DFT results

crystal; case; theory; remark; result
aqueous cleavage of the Si-O bond of Si(OH)F2-OH by OH⁻; with 3 extra explicit water molecules and 1 M etchant, via an associative route; LC-ωPBE-D3(BJ)/SMD//B3LYP-D4; this method missed its lab check; "Gibbs energy of the reactant complex relative to the separated reactants (25 °C) -31.3 kJ/mol; Gibbs energy of the first transition state relative to the separated reactants (Si-O forms and H transfer, 25 °C) 25.1 kJ/mol; Gibbs energy of the intermediate relative to the separated reactants (adduct, 25 °C) -50.8 kJ/mol; Gibbs energy of the second transition state relative to the separated reactants (Si-O breaks and 2 H transfers, 25 °C) 22.1 kJ/mol; Gibbs energy of the product complex relative to the separated reactants (25 °C) -50.8 kJ/mol"
hydrolytic scission of the Si–O linkage of SiF3-OSi(NH2)3, a molecular model of silicon oxynitride, facilitated by H3PO4 in aqueous medium; with 3 extra explicit water molecules and 1 M etchant, via an associative route; ωB97M-V/SMD//B3LYP-D4; this method missed its lab check; "Gibbs energy of the reactant complex relative to the separated reactants (25 °C) 4.1 kJ/mol; Gibbs energy of the first intermediate relative to the separated reactants (adduct, 25 °C) -8.6 kJ/mol; Gibbs energy of the second transition state relative to the separated reactants (Si-O forms, 25 °C) 7.1 kJ/mol; Gibbs energy of the second intermediate relative to the separated reactants (adduct, 25 °C) -23.6 kJ/mol; Gibbs energy of the third intermediate relative to the separated reactants (adduct, 25 °C) -24.7 kJ/mol; Gibbs energy of the fourth intermediate relative to the separated reactants (adduct, 25 °C) 1.5 kJ/mol"